Computed values

Compound, Symmetry, Theory, Formation enthalpy [eV atom⁻¹]
MgZnGe4O10, Amm2, SevenNet-l3i5 (machine-learned potential), -1.7